Computed values

## 4H-SiC, pair made of chlorine at the carbon position and boron at the silicon position, 4H polytype, charge -1, spin 1/2, on the hexagonal site of C and the quasi-cubic site of Si, about C1 symmetry
r2SCAN on HSE06 geometries results
net spin on all the B atoms: 0.00 electrons
net spin on all the C atoms: 0.30 electrons
net spin on all the Cl atoms: 0.02 electrons
net spin on all the Si atoms: 0.68 electrons

## c-BN, pair made of the hydrogen interstitial and oxygen at the nitrogen position, charge +1, spin 1/2, about C3v symmetry
DD-PBE0 on HSE06 geometries results
remark: this charge is never the stable one
net spin on all the B atoms: 0.34 electrons
net spin on all the H atoms: 0.28 electrons
net spin on all the N atoms: 0.15 electrons
net spin on all the O atoms: 0.23 electrons

## Ge, pair made of sulfur on a lattice site and boron on a lattice site, at the measured lattice, charge 0, spin 1/2, about Cs symmetry
r2SCAN on HSE06 geometries results
net spin on all the B atoms: 0.01 electrons
net spin on all the Ge atoms: 0.87 electrons
net spin on all the S atoms: 0.12 electrons

## MgO [Fm-3m], B on Mg's site next to Ti on Mg's site, charge +2, spin 1/2, about C1 symmetry
r2SCAN on HSE06 geometries results
net spin on all the B atoms: 0.00 electrons
net spin on all the Mg atoms: 0.01 electrons
net spin on all the O atoms: 0.10 electrons
net spin on all the Ti atoms: 0.88 electrons

## α-quartz SiO$_2$ [P3$_2$21], pair made of sulfur at the oxygen position and boron at the silicon position, charge 0, spin 1/2, about C1 symmetry
r2SCAN on HSE06 geometries results
net spin on all the B atoms: 0.00 electrons
net spin on all the O atoms: 0.14 electrons
net spin on all the S atoms: 0.85 electrons
net spin on all the Si atoms: 0.00 electrons